r²SCAN+rVV10 predicts that the (101) surface plane of In$_5$SnSb$_3$Te (C222$_1$) has an ionization potential (IP) of 4.7 eV. r2SCAN gives the (110) surface plane of pyrochlore bismuth platinate an ionization potential (IP) of 5.0 eV. r²SCAN+rVV10 gives the (100) surface of MgHg3Te4 (P-43m) an ionization potential (IP) of 5.5 eV. r2SCAN predicts that the (100) surface plane of ordered Hg$_{0.75}$Cd$_{0.25}$Te (P$\bar{4}$3m) has an ionization potential (IP) of 5.3 eV. r2SCAN gives the (110) surface of Zn3Ta2O8 (C2/c) an ionization potential (IP) of 7.5 eV. r2SCAN predicts that the (100) surface plane of RbCu$_2$I$_3$ (rubidium copper iodide) (Pnma) has an ionization potential (IP) of 4.6 eV. r2SCAN gives the (0001) surface of Mg4Mo2O9 (P-3c1) an ionization potential (IP) of 3.8 eV. r²SCAN+rVV10 predicts that the (001) surface plane of ZnMoTeO$_6$ (P2$_1$2$_1$2) has an ionization potential (IP) of 8.1 eV.